DFT results

Rh3BSn (P4/mbm, #127)
functional: SevenNet-0 (machine-learned potential)
elastic stiffness constant C44: 24.54 GPa
Poisson's ratio (Voigt–Reuss–Hill average): 0.405
aggregate compressional wave velocity V_P: 4.625 km/s
isotropic aggregate V_S: 1.850 km/s
Debye temperature from elastic constants: 257.5 K

SnGa3V12 (Pmmm, #47)
functional: HSE06
D(E) averaged from about 0.4 eV below to about 0.4 eV above E_F: 0.936 states/eV per atom

CaH2PbO2Br2 (Cm, #8)
functional: r²SCAN+rVV10
remark: doubtful: it includes the strain energy of another functional's geometry
formation enthalpy: -1.8 eV/atom

Au2GdSi2 (I4/mmm, #139), (100) surface plane, slab thickness = 4.2 Å
functional: HSE12s
net spin moment: 1.4 μ_B/atom

Tl2HSBr (P21/m), (100) surface, 6.0 Å film
functional: LDA
remark: doubtful: it includes the strain energy of another functional's geometry
surface energy: 0.2 J m⁻²

Al3Ni2IrY3 (P31m, #157), neutral V_Al, 27 atoms per supercell
functional: r²SCAN
D(E) averaged from about 0.4 eV below to about 0.4 eV above E_F: 0.713 states/eV per atom

ordered AuCu2Mg0.5Zn0.5 (C222, #21)
functional: HSE06
calculated bandgap energy: 0.0 eV

ordered Zr0.8Ti0.2In (P4/mmm, #123), (110) surface plane, slab thickness = 8.7 Å
functional: r²SCAN
D(E) averaged from about 0.2 eV below to about 0.2 eV above E_F: 0.971 states/eV per atom

Cs3ClBr2 (P-3m1, #164), neutral Br_Cl, 24 atoms per supercell, pure elements as reference
functional: SOGGA
remark: doubtful: it includes the strain energy of another functional's geometry
E_f: 0.2 eV

TiSn2S4Te2 (C2/m, #12)
functional: r²SCAN+D3(BJ)
cell volume per atom: 26 Å3/atom

ZnCu2Y3Mg3 (P31m, #157), Fe_Cu, substitution level 1/6
functional: r²SCAN
lattice parameter a: 7.443 angstrom
lattice parameter c: 4.041 angstrom
mean dopant-site bond length (CN = 9): 2.890 angstrom
ΔV/V (per-atom volumes): -0.897 %

Rh5ScMg4 (P4/mmm, #123)
functional: r²SCAN
lattice parameter a: 3.129 angstrom
lattice parameter c: 15.43 angstrom